DFT results

When an In atom (neighbours O at 2.07, 2.11, 2.22 and 2.36 Å; nearest metal Zn at 2.91 Å; 1.77 Å from the defect) with the most spin in its sphere at an O vacancy (charge +1; the missing O was bonded to 1 In and 3 Zn; nearest metals In at 1.8 Å, Zn at 2.2 Å, Zn at 2.4 Å, Zn at 2.5 Å and Ga at 3.5 Å) in a-InGaZnO₄ model prepared by cooling at 270 K/ps is calculated with DFT (r2SCAN) (remark: not checked against measurements; a learned potential made the glass; it may ionize in a larger cell; this method's Ga and In couplings were 30 to 70% too small in two measured radicals; the isotropic part lacks core polarization; this form is never the stable one in HSE06), the ¹¹⁵In isotropic hyperfine coupling constant is 3331 MHz, the smallest-magnitude principal value of the ¹¹⁵In hyperfine tensor is 3256 MHz, the principal value of A(¹¹⁵In) with the second-largest magnitude is 3260 MHz and the ¹¹⁵In HFCC (largest-magnitude principal component) is 3476 MHz.
When an In atom (neighbours O at 2.03, 2.06, 2.08 and 2.14 Å; nearest metal Ga at 3.00 Å; 2.37 Å from the defect) at an O vacancy (charge +1; the missing O was bonded to 1 In and 2 Ga; nearest metals Ga at 1.5 Å, Ga at 1.9 Å, In at 2.4 Å, Ga at 3.5 Å and Ga at 3.5 Å) in a-In-Ga-O (cation ratio In:Ga = 1:2) is calculated with LAK on r2SCAN geometries (remark: not checked against measurements; a learned potential made the glass; the isotropic part lacks core polarization; this form is never the stable one in HSE06), the ¹¹⁵In isotropic hyperfine coupling constant is 66.0 MHz, the smallest-magnitude principal value of the ¹¹⁵In hyperfine tensor is 56.0 MHz, the principal value of A(¹¹⁵In) with the second-largest magnitude is 58.0 MHz and the ¹¹⁵In HFCC (largest-magnitude principal component) is 84.0 MHz.
When an In atom (neighbours O at 2.07, 2.11, 2.18 and 2.21 Å; nearest metal Zn at 3.12 Å; 1.87 Å from the defect) with the most spin in its sphere at an O vacancy (charge +1; the missing O was bonded to 1 In and 3 Zn; nearest metals In at 1.9 Å, Zn at 2.2 Å, Zn at 2.5 Å, Zn at 2.5 Å and In at 3.3 Å) in amorphous In-Zn oxide (In:Zn = 1:3) is calculated with DFT (r2SCAN) (remark: not checked against measurements; a learned potential made the glass; it may ionize in a larger cell; this method's Ga and In couplings were 30 to 70% too small in two measured radicals; the isotropic part lacks core polarization; this form is never the stable one in HSE06), the ¹¹⁵In isotropic hyperfine coupling constant is 2850 MHz, the smallest-magnitude principal value of the ¹¹⁵In hyperfine tensor is 2792 MHz, the principal value of A(¹¹⁵In) with the second-largest magnitude is 2793 MHz and the ¹¹⁵In HFCC (largest-magnitude principal component) is 2965 MHz.
We ran LAK on r2SCAN geometries on an In atom (neighbours O at 2.09, 2.16, 2.17 and 2.17 Å; nearest metal Zn at 2.99 Å; 1.67 Å from the defect) with the most spin in its sphere at an O vacancy (charge +1; the missing O was bonded to 2 In and 2 Zn; nearest metals In at 1.7 Å, Zn at 2.2 Å, Zn at 2.5 Å, In at 2.6 Å and Zn at 2.9 Å) in amorphous In-Zn oxide (In:Zn = 1:2) (remark: not checked against measurements; a learned potential made the glass; it may ionize in a larger cell; the isotropic part lacks core polarization; this form is never the stable one in HSE06) and found that its ¹¹⁵In isotropic hyperfine coupling constant is 2744 MHz, its smallest-magnitude principal value of the ¹¹⁵In hyperfine tensor is 2648 MHz, its principal value of A(¹¹⁵In) with the second-largest magnitude is 2653 MHz and its ¹¹⁵In HFCC (largest-magnitude principal component) is 2931 MHz.
We ran DFT (r2SCAN) on an In atom (neighbours O at 2.11, 2.12, 2.17, 2.18 and 2.22 Å; nearest metal Ga at 3.00 Å; 2.24 Å from the defect) at an O vacancy (charge +1; the missing O was bonded to 4 In; nearest metals In at 2.1 Å, In at 2.2 Å, In at 2.6 Å, In at 2.6 Å and In at 3.7 Å) in non-crystalline In–Ga–Zn oxide with [In]:[Ga]:[Zn] = 3:1:1 (remark: not checked against measurements; a learned potential made the glass; the structure isn't a minimum in HSE06; it may ionize in a larger cell; this method's Ga and In couplings were 30 to 70% too small in two measured radicals; the isotropic part lacks core polarization; this form is never the stable one in HSE06) and found that its ¹¹⁵In isotropic hyperfine coupling constant is 822 MHz, its smallest-magnitude principal value of the ¹¹⁵In hyperfine tensor is 798 MHz, its principal value of A(¹¹⁵In) with the second-largest magnitude is 799 MHz and its ¹¹⁵In HFCC (largest-magnitude principal component) is 868 MHz.
We ran DFT (r2SCAN) on an In atom (neighbours O at 2.12, 2.15, 2.16, 2.20, 2.25 and 2.49 Å; nearest metal Zn at 3.04 Å; 5.0 Å from the defect) at an O vacancy (charge +1; the missing O was bonded to 3 In; nearest metals In at 2.1 Å, In at 2.5 Å, In at 2.6 Å, In at 3.1 Å and In at 3.3 Å) in a-In-Zn-O (cation ratio In:Zn = 5:1) (remark: not checked against measurements; a learned potential made the glass; it may ionize in a larger cell; this method's Ga and In couplings were 30 to 70% too small in two measured radicals; the isotropic part lacks core polarization; this form is never the stable one in HSE06) and found that its ¹¹⁵In isotropic hyperfine coupling constant is 120 MHz, its smallest-magnitude principal value of the ¹¹⁵In hyperfine tensor is 119 MHz, its principal value of A(¹¹⁵In) with the second-largest magnitude is 120 MHz and its ¹¹⁵In HFCC (largest-magnitude principal component) is 122 MHz.
We ran DFT (r2SCAN) on an In atom (neighbours O at 2.08, 2.10, 2.12, 2.18, 2.21 and 2.51 Å; nearest metal Ga at 2.80 Å; 2.24 Å from the defect) at an O vacancy (charge +1; the missing O was bonded to 1 In and 2 Ga; nearest metals Ga at 1.5 Å, Ga at 1.8 Å, In at 2.2 Å, Ga at 3.4 Å and In at 3.4 Å) in non-crystalline In–Ga–Zn oxide with [In]:[Ga]:[Zn] = 1:4:1 (remark: not checked against measurements; a learned potential made the glass; this method's Ga and In couplings were 30 to 70% too small in two measured radicals; the isotropic part lacks core polarization; this form is never the stable one in HSE06) and found that its ¹¹⁵In isotropic hyperfine coupling constant is -42.9 MHz, its smallest-magnitude principal value of the ¹¹⁵In hyperfine tensor is -41.9 MHz, its principal value of A(¹¹⁵In) with the second-largest magnitude is -42.6 MHz and its ¹¹⁵In HFCC (largest-magnitude principal component) is -44.2 MHz.
When an In atom (neighbours O at 2.12, 2.14, 2.15 and 2.19 Å; nearest metal Zn at 3.10 Å; 2.06 Å from the defect) with the most spin in its sphere at an O vacancy (charge +1; the missing O was bonded to 3 In; nearest metals In at 2.1 Å, In at 2.2 Å, In at 2.3 Å, Ga at 3.0 Å and Ga at 3.4 Å) in non-crystalline In–Ga–Zn oxide with [In]:[Ga]:[Zn] = 3:2:1 is calculated with LAK on r2SCAN geometries (remark: not checked against measurements; a learned potential made the glass; it may ionize in a larger cell; the isotropic part lacks core polarization; this form is never the stable one in HSE06), the ¹¹⁵In isotropic hyperfine coupling constant is 2453 MHz, the smallest-magnitude principal value of the ¹¹⁵In hyperfine tensor is 2380 MHz, the principal value of A(¹¹⁵In) with the second-largest magnitude is 2383 MHz and the ¹¹⁵In HFCC (largest-magnitude principal component) is 2597 MHz.
We ran DFT (r2SCAN) on an In atom (neighbours O at 2.10, 2.10, 2.10, 2.13 and 2.24 Å; nearest metal Zn at 3.10 Å; 4.71 Å from the defect) at an O vacancy (charge +1; the missing O was bonded to 2 In and 1 Ga; nearest metals Ga at 1.7 Å, In at 2.1 Å, In at 2.4 Å, Ga at 3.4 Å and Zn at 3.5 Å) in non-crystalline In–Ga–Zn oxide with [In]:[Ga]:[Zn] = 3:1:2 (remark: not checked against measurements; a learned potential made the glass; this method's Ga and In couplings were 30 to 70% too small in two measured radicals; the isotropic part lacks core polarization; this form is never the stable one in HSE06) and found that its ¹¹⁵In isotropic hyperfine coupling constant is 119 MHz, its smallest-magnitude principal value of the ¹¹⁵In hyperfine tensor is 114 MHz, its principal value of A(¹¹⁵In) with the second-largest magnitude is 114 MHz and its ¹¹⁵In HFCC (largest-magnitude principal component) is 128 MHz.
We ran LAK on r2SCAN geometries on an In atom (neighbours O at 2.10, 2.16, 2.17, 2.18, 2.23 and 2.30 Å; nearest metal Zn at 3.11 Å; 3.36 Å from the defect) at interstitial H (charge 0; as H on metal; nearest metals Zn at 1.7 Å, In at 1.8 Å, Zn at 2.7 Å, Ga at 3.3 Å and In at 3.4 Å) in non-crystalline In–Ga–Zn oxide with [In]:[Ga]:[Zn] = 1:1:2 (remark: a learned potential made the glass; the structure isn't a minimum in HSE06; the isotropic part lacks core polarization; this form is never the stable one in HSE06) and found that its ¹¹⁵In isotropic hyperfine coupling constant is -80.9 MHz, its smallest-magnitude principal value of the ¹¹⁵In hyperfine tensor is -79.7 MHz, its principal value of A(¹¹⁵In) with the second-largest magnitude is -81.1 MHz and its ¹¹⁵In HFCC (largest-magnitude principal component) is -81.9 MHz.
When an In atom (neighbours O at 2.12, 2.13, 2.14 and 2.16 Å; nearest metal Zn at 2.77 Å; 2.59 Å from the defect) at an O vacancy holding one H (charge 0; as H on metal; the missing O was bonded to 1 In, 1 Ga and 2 Zn; nearest metals Ga at 1.6 Å, Zn at 1.9 Å, In at 2.6 Å, Zn at 2.6 Å and Zn at 3.6 Å) in non-crystalline In–Ga–Zn oxide with [In]:[Ga]:[Zn] = 1:3:2 is calculated with LAK on r2SCAN geometries (remark: not checked against measurements; a learned potential made the glass; it may ionize in a larger cell; the isotropic part lacks core polarization; this form is never the stable one in HSE06), the ¹¹⁵In isotropic hyperfine coupling constant is 1812 MHz, the smallest-magnitude principal value of the ¹¹⁵In hyperfine tensor is 1747 MHz, the principal value of A(¹¹⁵In) with the second-largest magnitude is 1753 MHz and the ¹¹⁵In HFCC (largest-magnitude principal component) is 1936 MHz.
When an In atom (neighbours O at 2.10, 2.12, 2.16, 2.18 and 2.41 Å; nearest metal In at 3.27 Å; 3.98 Å from the defect) at an O vacancy (charge +1; the missing O was bonded to 4 In; nearest metals In at 1.7 Å, In at 2.4 Å, In at 2.5 Å, In at 2.8 Å and Zn at 3.6 Å) in a-In-Zn-O (cation ratio In:Zn = 2:1) is calculated with HSE06 on r2SCAN geometries (remark: not checked against measurements; a learned potential made the glass; it may ionize in a larger cell; this method's Ga and In couplings were 30 to 70% too small in two measured radicals; the isotropic part lacks core polarization; this form is never the stable one in HSE06), the ¹¹⁵In isotropic hyperfine coupling constant is 136 MHz, the smallest-magnitude principal value of the ¹¹⁵In hyperfine tensor is 130 MHz, the principal value of A(¹¹⁵In) with the second-largest magnitude is 131 MHz and the ¹¹⁵In HFCC (largest-magnitude principal component) is 147 MHz.
When an In atom (neighbours O at 2.02, 2.03, 2.08 and 2.12 Å; nearest metal Zn at 3.11 Å; 2.03 Å from the defect) at an O vacancy (charge +1; the missing O was bonded to 1 In, 1 Ga and 2 Zn; nearest metals Ga at 1.8 Å, In at 2.0 Å, Zn at 2.1 Å, Zn at 2.1 Å and Zn at 3.5 Å) in amorphous In-Ga-Zn oxide (In:Ga:Zn = 1:3:6) is calculated with HSE06 on r2SCAN geometries (remark: not checked against measurements; a learned potential made the glass; this method's Ga and In couplings were 30 to 70% too small in two measured radicals; the isotropic part lacks core polarization; this form is never the stable one in HSE06), the ¹¹⁵In isotropic hyperfine coupling constant is 302 MHz, the smallest-magnitude principal value of the ¹¹⁵In hyperfine tensor is 281 MHz, the principal value of A(¹¹⁵In) with the second-largest magnitude is 282 MHz and the ¹¹⁵In HFCC (largest-magnitude principal component) is 341 MHz.
When an In atom (neighbours O at 2.14, 2.16, 2.19 and 2.20 Å; H at 1.95 Å; nearest metal Zn at 2.86 Å; 1.84 Å from the defect) with the most spin in its sphere at an O vacancy holding one H (charge 0; as H on metal; the missing O was bonded to 3 In and 1 Zn; nearest metals In at 1.8 Å, Zn at 2.1 Å, In at 2.2 Å, In at 2.4 Å and Ga at 3.3 Å) in amorphous In-Ga-Zn oxide (In:Ga:Zn = 2:1:1) is calculated with DFT (r2SCAN) (remark: not checked against measurements; a learned potential made the glass; it may ionize in a larger cell; this method's Ga and In couplings were 30 to 70% too small in two measured radicals; the isotropic part lacks core polarization; this form is never the stable one in HSE06), the ¹¹⁵In isotropic hyperfine coupling constant is 1586 MHz, the smallest-magnitude principal value of the ¹¹⁵In hyperfine tensor is 1511 MHz, the principal value of A(¹¹⁵In) with the second-largest magnitude is 1516 MHz and the ¹¹⁵In HFCC (largest-magnitude principal component) is 1729 MHz.
When an In atom (neighbours O at 2.01, 2.06, 2.08 and 2.09 Å; nearest metal Ga at 3.20 Å; 2.88 Å from the defect) at interstitial H (charge 0; as H on metal; nearest metals Zn at 1.7 Å, Ga at 2.0 Å, In at 2.9 Å, In at 3.0 Å and Ga at 3.2 Å) in non-crystalline In–Ga–Zn oxide with [In]:[Ga]:[Zn] = 2:1:2 is calculated with LAK on r2SCAN geometries (remark: a learned potential made the glass; the structure isn't a minimum in HSE06; the isotropic part lacks core polarization; this form is never the stable one in HSE06), the ¹¹⁵In isotropic hyperfine coupling constant is -27.0 MHz, the smallest-magnitude principal value of the ¹¹⁵In hyperfine tensor is -26.6 MHz, the principal value of A(¹¹⁵In) with the second-largest magnitude is -26.9 MHz and the ¹¹⁵In HFCC (largest-magnitude principal component) is -27.6 MHz.
We ran DFT (r2SCAN) on an In atom (neighbours O at 2.04, 2.06, 2.07 and 2.08 Å; nearest metal Ga at 2.93 Å; 2.25 Å from the defect) at an O vacancy (charge +1; the missing O was bonded to 3 In; nearest metals In at 2.0 Å, In at 2.2 Å, In at 2.3 Å, In at 3.1 Å and In at 3.6 Å) in amorphous In-Ga-Zn oxide (In:Ga:Zn = 10:1:1) (remark: not checked against measurements; a learned potential made the glass; it may ionize in a larger cell; this method's Ga and In couplings were 30 to 70% too small in two measured radicals; the isotropic part lacks core polarization; this form is never the stable one in HSE06) and found that its ¹¹⁵In isotropic hyperfine coupling constant is 357 MHz, its smallest-magnitude principal value of the ¹¹⁵In hyperfine tensor is 337 MHz, its principal value of A(¹¹⁵In) with the second-largest magnitude is 341 MHz and its ¹¹⁵In HFCC (largest-magnitude principal component) is 392 MHz.